First-principles data

According to HSE06 on r2SCAN geometries, an O atom (bonded to 2 In and 1 Ga; 3.59 Å from the defect) at an O vacancy (charge 0; the missing O was bonded to 1 In and 2 Ga; nearest metals Ga at 1.6 Å, Ga at 1.7 Å, In at 2.2 Å, In at 3.3 Å and Ga at 3.5 Å) in amorphous ternary oxide containing indium and gallium in a mole ratio of 1 to 2 (remark: such values missed their lab check; a learned potential made the glass) has a NQCC C_Q for ¹⁷O of 5.18 MHz.

According to r²SCAN, an O atom (bonded to 1 In, 1 Ga and 2 Zn; 3.01 Å from the defect) at an O vacancy (charge +2; the missing O was bonded to 1 In, 1 Ga and 1 Zn; nearest metals Ga at 2.3 Å, In at 2.5 Å, Zn at 2.7 Å, Ga at 2.7 Å and Ga at 3.2 Å) in InGaZnO4 in the amorphous phase (remark: such values missed their lab check; a learned potential made the glass) has a NQCC C_Q for ¹⁷O of -3.17 MHz and a quadrupolar asymmetry of 0.21.